Calculated properties

formula, symmetry, system, functional, median speed (heat carriers along the worst direction) [km/s], median lifetime (heat carriers along the worst direction) [ps]
MnTi2GeO6, R3, absolute temperature 300 K, r2SCAN+U, 1.3, 1.0